DFT results

compound, symmetry, system, method, magnetization M [Bohr magnetons per atom], experiment
hafnium titanium vanadium oxide (Hf2TiVO8), "Cm, no. 8", under biaxial strain of -1% in the (100) plane, DFT (PBEsol), 0.08, -
barium iron copper arsenide (BaFeCu9As4), "C2/m, no. 12", -, DFT (PBE), 0.19, -
MnOsPtGa, R3m, "+4.5% uniaxial strain along [0001], other dimensions held", DFT (PBE), 0.00, -
SrRuO3, I4/mcm, -, DFT (PBEsol), 0.36, "SrRuO3 (perovskite): saturation moment per atom = 0.32 μB (approximate, ground state)"